Crystal, Space group, Functional, Result
Cs3Sc2ThTe6, C2/m, r²SCAN+rVV10, Fermi-level density of states g(E_F) in the presence of SOC 0.46 per eV per atom
CoCuF₇, Imma, r²SCAN+U, "first-order pressure coefficient of the electronic gap -27.0 meV/GPa; calculated band gap volume deformation potential 0.40 eV; calculated volume deformation potential of the minimum direct band gap 0.59 eV; volume dependence of the magnetic moment, ∂ln m/∂ln V -0.02; incompressibility K 14.8 GPa"
CrNiTlS₃, P2₁/m, DFT (r2SCAN), μ_0M_s 0.11 T; DOS spin polarization at E_F 43 %
Ta₄Co₃Se₁₂, P1̄, r²SCAN+rVV10, d_NN(Co–Se) 2.33 Å; d_NN(Ta–Se) 2.50 Å